Calculated properties

Compound; Space group; Theory; Result
Y2NiRu(110) surface; Fm-3m, cubic; r2SCAN; r2SCAN molecular adsorption energy of CH4 -0.13 eV
(N2O)(SO2F2)2(010) surface; P1, triclinic; r2SCAN+rVV10; surface energy γ 0.11 J/m2